DFT results

We ran r²SCAN+rVV10 on a neutral Bi atom on Ge's site in bare germanium (001) wafer surface, 2×1 reconstructed (in-plane supercell area 1.28 nm²) and found that its mean length of the Bi atom's bonds to the host (in the second atomic layer) is 2.75 Å, its mean length of the Bi atom's bonds to the host (in the third atomic layer (between the dimer rows)) is 2.72 Å, its mean length of the Bi atom's bonds to the host (in the third atomic layer (under a dimer row)) is 2.90 Å, its mean length of the Bi atom's bonds to the host (in the fourth atomic layer (between the dimer rows)) is 2.72 Å, its mean length of the Bi atom's bonds to the host (in the fourth atomic layer (under a dimer row)) is 2.71 Å and its mean length of the Bi atom's bonds to the host (in the sixth atomic layer) is 2.69 Å.
When a neutral Bi atom on Si's site in clean Si(001) 2×1 surface terminated by two atomic layers of Ge (in-plane supercell area 2.36 nm²) is calculated with r²SCAN+rVV10 (remark: the reference's carrier lies at the surface, so it depends on that one's depth), the mean length of the Bi atom's bonds to the host (in the third atomic layer (between the dimer rows)) is 2.68 Å, the mean length of the Bi atom's bonds to the host (in the fourth atomic layer (between the dimer rows)) is 2.65 Å, the mean length of the Bi atom's bonds to the host (in the fourth atomic layer (under a dimer row)) is 2.65 Å, the mean length of the Bi atom's bonds to the host (in the sixth atomic layer) is 2.62 Å and the mean length of the Bi atom's bonds to the host (in the ninth atomic layer) is 2.62 Å.